DFT results

Crystal & Space group & Case & Theory & Result \\
\hline
GaInSSe & R3m, no. 160 & sheet, 2 layers & HSE06@PBE & electron affinity 4.38 eV \\
HfTiCSi & Pm & - & DFT-PBEsol & density of states within about 0.4 eV of the Fermi level 0.412 states/eV per atom \\